Calculated properties

compound	space group	method	remark	energy of mixing ΔE_mix (reference states: AgSb and CuSb, both in space group Cmcm) [meV per atom]
Cu3AgSb4	Cm	DFT (r2SCAN)	doubtful: it includes the strain energy of another functional's geometry	23.53
CuAgSb2	Pm	RPA@r2SCAN	doubtful: it includes the strain energy of another functional's geometry	27.60